[r2SCAN] HfPd₉Sn₂ (space group P4/mmm): hafnium electric field gradient (Vzz) = 1.47 ×10²¹ V/m², (Vxx − Vyy)/Vzz at the Hf site = 0.00, Hf NQCC (absolute value) = 119 MHz, Hf NQR frequency ν_NQR (highest line) = 25.6 MHz, tin electric field gradient (Vzz) = 0.51 ×10²¹ V/m², (Vxx − Vyy)/Vzz at the Sn site = 0.00
[r2SCAN] Li₃GaRh₂O₆ (space group C2/m): gallium electric field gradient (Vzz) = 2.20 ×10²¹ V/m², (Vxx − Vyy)/Vzz at the Ga site = 0.21, Ga NQCC (absolute value) = 9.09 MHz, Ga NQR frequency ν_NQR (highest line) = 4.58 MHz, rhodium electric field gradient (Vzz) = -0.26 ×10²¹ V/m², (Vxx − Vyy)/Vzz at the Rh site = 0.16
[r2SCAN] Y₄AgGa₃ (space group P4/mmm): yttrium electric field gradient (Vzz) = -0.47 ×10²¹ V/m², (Vxx − Vyy)/Vzz at the Y site = 0.56, silver electric field gradient (Vzz) = -0.27 ×10²¹ V/m², (Vxx − Vyy)/Vzz at the Ag site = 0.00
[r2SCAN] Zr₃RhPd₂Al₃ (space group P-62m): palladium electric field gradient (Vzz) = 14.0 ×10²¹ V/m², (Vxx − Vyy)/Vzz at the Pd site = 0.00, Pd NQCC (absolute value) = 224 MHz, Pd NQR frequency ν_NQR (highest line) = 67.2 MHz, aluminum electric field gradient (Vzz) = -0.10 ×10²¹ V/m², (Vxx − Vyy)/Vzz at the Al site = 0.80
[r²SCAN+rVV10] TlHBr (space group Immm): thallium electric field gradient (Vzz) = -3.25 ×10²¹ V/m², (Vxx − Vyy)/Vzz at the Tl site = 0.46, hydrogen electric field gradient (Vzz) = 3.10 ×10²¹ V/m², (Vxx − Vyy)/Vzz at the H site = 0.02, H NQCC (absolute value) = 0.215 MHz, H NQR frequency ν_NQR (highest line) = 0.162 MHz
[r2SCAN] Li₂CaHgCl₆ (space group R3): calcium electric field gradient (Vzz) = 0.69 ×10²¹ V/m², (Vxx − Vyy)/Vzz at the Ca site = 0.00, Ca NQCC (absolute value) = 0.682 MHz, Ca NQR frequency ν_NQR (highest line) = 0.146 MHz
[r²SCAN+rVV10] vanadium pentachloride (space group P-1): vanadium electric field gradient (Vzz) = -4.57 ×10²¹ V/m², (Vxx − Vyy)/Vzz at the V site = 0.53, V NQCC (absolute value) = 5.74 MHz, V NQR frequency ν_NQR (highest line) = 1.19 MHz
[r2SCAN] CsPa₂O₆ (space group Fd-3m): cesium electric field gradient (Vzz) = 0.00 ×10²¹ V/m², oxygen electric field gradient (Vzz) = 1.44 ×10²¹ V/m², (Vxx − Vyy)/Vzz at the O site = 0.28, O NQCC (absolute value) = 0.891 MHz, O NQR frequency ν_NQR (highest line) = 0.263 MHz